DFT results

the reaction Ru(cymene)(chd)* + O* → Ru(cyclo[C(CH(CH2)(CH3))CHCHC(CH3)CHCH])(chd)* + OH* on Ru(10-15) precovered with 5.9 O per nm² (1.69 nm² cell, chd: 1,3-cyclohexadiene, cymene: p-cymene) was studied in harmonic transition-state theory on rev-vdW-DF2 (remark: this method missed its lab check on clean surfaces' barriers; the layer rearranges into a higher form than its reference, and a lower one may exist; an adsorbed state may be short-lived; it may split as it lands; the search may have missed a lower arrangement of the layer; may be too fast, as any rise to the separated fragments isn't counted), where its log10 of the forward rate constant in s⁻¹ (200 °C, per site at unit coverages) equals -0.5, its log10 of the forward rate constant in s⁻¹ (300 °C, per site at unit coverages) equals 1.7 and its log10 of the forward rate constant in s⁻¹ (400 °C, per site at unit coverages) equals 3.2.
Within harmonic transition-state theory on optB88-vdW//rev-vdW-DF2, Al(C2H5)(CH3)(a) → Al(C2H5)(a) + CH3(a) at the Al-terminated Al3Ti(110) surface (remark: the same calculation in rev-vdW-DF2 missed its lab check on barriers; no saddle, as the path falls straight to the products) is found to have a log10 of the forward rate constant in s⁻¹ (200 °C) of 11.4, a log10 of the forward rate constant in s⁻¹ (300 °C) of 11.5, a log10 of the forward rate constant in s⁻¹ (400 °C) of 11.6 and a log10 of the backward rate constant in s⁻¹ (300 °C, per site at unit coverages) of 11.5.
the surface reaction cyclo[C(CH2CH3)(SiI3)CHCHCHCH](ads) → EtCp(ads) + SiI3(ads) on Ni-terminated δ-Ni2Si(100) (b < a < c setting) was studied in harmonic transition-state theory on r2SCAN+rVV10//rev-vdW-DF2 (remark: the same calculation in rev-vdW-DF2 missed its lab check on barriers; the path may rise further; only an estimate, as no saddle converged; further bonds break past the saddle), where its log10 of the forward rate constant in s⁻¹ (200 °C) equals 8.7, its log10 of the forward rate constant in s⁻¹ (300 °C) equals 9.3, its log10 of the forward rate constant in s⁻¹ (400 °C) equals 9.7, its log10 of the backward rate constant in s⁻¹ (300 °C, per site at unit coverages) equals -14.4 and its log10 of the reaction probability per collision from the gas (300 °C) equals 0.0.
the reaction Ir(CO)2* → Ir(CO)* + CO* on Ir(111) was studied in harmonic transition-state theory on RPBE//rev-vdW-DF2, where its log10 of the forward rate constant in s⁻¹ (200 °C) equals 7.8, its log10 of the forward rate constant in s⁻¹ (300 °C) equals 8.6, its log10 of the forward rate constant in s⁻¹ (400 °C) equals 9.2 and its log10 of the backward rate constant in s⁻¹ (300 °C, per site at unit coverages) equals 9.0.
the elementary step RhCl(PF3)* + * → Rh(PF3)* + Cl* on Rh(111) was studied in harmonic transition-state theory on r2SCAN+rVV10//rev-vdW-DF2 (remark: the same calculation in rev-vdW-DF2 missed its lab check on barriers; the slab's lower magnetic state isn't used), where its log10 of the forward rate constant in s⁻¹ (200 °C) equals 8.6, its log10 of the forward rate constant in s⁻¹ (300 °C) equals 9.3, its log10 of the forward rate constant in s⁻¹ (400 °C) equals 9.8 and its log10 of the backward rate constant in s⁻¹ (300 °C, per site at unit coverages) equals 12.5.
Within harmonic transition-state theory on RPBE//rev-vdW-DF2, CH2OH(a) → CH2(a) + OH(a) at the Si-terminated Mo5Si3(110) surface is found to have a log10 of the forward rate constant in s⁻¹ (200 °C) of 8.1, a log10 of the forward rate constant in s⁻¹ (300 °C) of 8.9, a log10 of the forward rate constant in s⁻¹ (400 °C) of 9.5 and a log10 of the backward rate constant in s⁻¹ (300 °C, per site at unit coverages) of -3.5.
scission of Al(C2H5)Br* into Al(C2H5)* and Br* on γ-TiAl(110) terminated by Al was studied in harmonic transition-state theory on RPBE//rev-vdW-DF2, where its log10 of the forward rate constant in s⁻¹ (200 °C) equals 11.2, its log10 of the forward rate constant in s⁻¹ (300 °C) equals 11.4, its log10 of the forward rate constant in s⁻¹ (400 °C) equals 11.5 and its log10 of the backward rate constant in s⁻¹ (300 °C, per site at unit coverages) equals 11.6.
Within harmonic transition-state theory on RPBE//rev-vdW-DF2, the elementary step MoO2F* + * → MoOF* + O* on Mo(321) is found to have a log10 of the forward rate constant in s⁻¹ (200 °C) of 6.8, a log10 of the forward rate constant in s⁻¹ (300 °C) of 8.0, a log10 of the forward rate constant in s⁻¹ (400 °C) of 8.8 and a log10 of the backward rate constant in s⁻¹ (300 °C, per site at unit coverages) of 4.9.
Within harmonic transition-state theory on rev-vdW-DF2, the decomposition of adsorbed Sc(cyclo[C(CH2)CHCHCHCH]) to an adsorbed scandium atom and adsorbed cyclo[C(CH2)CHCHCHCH] on the Al3Sc(111) surface terminated by both aluminum and scandium (remark: this method missed its lab check on barriers; a much lower path may exist; DFT didn't follow the whole path) is found to have a log10 of the forward rate constant in s⁻¹ (200 °C) of -7.4, a log10 of the forward rate constant in s⁻¹ (300 °C) of -3.8, a log10 of the forward rate constant in s⁻¹ (400 °C) of -1.3 and a log10 of the backward rate constant in s⁻¹ (300 °C, per site at unit coverages) of 6.2.
the reaction iPr-dad* → CH3CH(CH3)NCHCHNC(CH3)CH3* + H* on Al/Ni-terminated NiAl(110) (iPr-dad: 1,4-diisopropyl-1,4-diazabutadiene) was studied in harmonic transition-state theory on r2SCAN+rVV10//rev-vdW-DF2 (remark: the same calculation in rev-vdW-DF2 missed its lab check on barriers), where its log10 of the forward rate constant in s⁻¹ (200 °C) equals 7.3, its log10 of the forward rate constant in s⁻¹ (300 °C) equals 8.3, its log10 of the forward rate constant in s⁻¹ (400 °C) equals 8.9, its log10 of the backward rate constant in s⁻¹ (300 °C, per site at unit coverages) equals 6.8 and its log10 of the reaction probability per collision from the gas (300 °C) equals 0.0.
the bond scission of adsorbed Si3H8 that gives SiH3SiH2* and SiH3* on Si-terminated C54-type TiSi2(111) was studied in harmonic transition-state theory on RPBE//rev-vdW-DF2 (remark: an earlier saddle may be higher; it probably has a faster way to split; the reactant is unbound in this method, so this means little), where its log10 of the forward rate constant in s⁻¹ (200 °C) equals 9.1, its log10 of the forward rate constant in s⁻¹ (300 °C) equals 9.7 and its log10 of the forward rate constant in s⁻¹ (400 °C) equals 10.1.
the splitting of surface-bound SiH2N(C(CH3)(NCH3))(CH3) into surface-bound SiHN(C(CH3)(NCH3))(CH3) and one hydrogen adatom on the NiSi(111) face terminated by both nickel and silicon was studied in harmonic transition-state theory on RPBE//rev-vdW-DF2 (remark: the barrier may be too low, as DFT didn't follow the whole path), where its log10 of the forward rate constant in s⁻¹ (200 °C) equals 9.3, its log10 of the forward rate constant in s⁻¹ (300 °C) equals 10.2 and its log10 of the forward rate constant in s⁻¹ (400 °C) equals 10.8.
the reaction TiCp2* + H* → Ti(Cp)* + CpH* on N/Ti-terminated TiN(100) was studied in harmonic transition-state theory on RPBE//rev-vdW-DF2 (remark: the saddle is only one stage's, and another may be higher; DFT didn't follow the whole path), where its log10 of the forward rate constant in s⁻¹ (200 °C, per site at unit coverages) equals 1.2, its log10 of the forward rate constant in s⁻¹ (300 °C, per site at unit coverages) equals 3.2, its log10 of the forward rate constant in s⁻¹ (400 °C, per site at unit coverages) equals 4.6 and its log10 of the backward rate constant in s⁻¹ (300 °C, per site at unit coverages) equals 3.4.
Within harmonic transition-state theory on RPBE//rev-vdW-DF2, CNH2* dissociation into NH2* and C* on the Si-terminated CoSi2(111) surface is found to have a log10 of the forward rate constant in s⁻¹ (200 °C) of -4.3, a log10 of the forward rate constant in s⁻¹ (300 °C) of -1.3 and a log10 of the forward rate constant in s⁻¹ (400 °C) of 0.9.
the reaction SiHBr3* → SiBr3* + H* on W(110) was studied in harmonic transition-state theory on rev-vdW-DF2 (remark: this method missed its lab check on barriers; it probably has a faster way to split; the saddle is mainly another motion than the bond's breaking), where its log10 of the forward rate constant in s⁻¹ (200 °C) equals 10.0, its log10 of the forward rate constant in s⁻¹ (300 °C) equals 10.4, its log10 of the forward rate constant in s⁻¹ (400 °C) equals 10.6, its log10 of the backward rate constant in s⁻¹ (300 °C, per site at unit coverages) equals -8.5 and its log10 of the reaction probability per collision from the gas (300 °C) equals 0.0.
CNH2(a) → NH2(a) + C(a) on the copper (111) surface was studied in harmonic transition-state theory on RPBE//rev-vdW-DF2, where its log10 of the forward rate constant in s⁻¹ (200 °C) equals -14.2, its log10 of the forward rate constant in s⁻¹ (300 °C) equals -9.5, its log10 of the forward rate constant in s⁻¹ (400 °C) equals -6.2 and its log10 of the backward rate constant in s⁻¹ (300 °C, per site at unit coverages) equals 6.4.